Computed values

- α-cristobalite SiO2(101) with 4.9 single silanols per nm², band of the bend of OH bonded to Si (2 modes per cell) at the reacting site after the step O-MoCl4* + SiH4 → O-MoHCl3* + SiH3Cl (earlier: MoCl5 binds at O-H and loses Cl as HCl), 1.6 nm² cell: PBEsol (remark: such values missed their lab check in r2SCAN+rVV10; the product may have lower forms) intensity-weighted average harmonic wavenumber 860 cm⁻¹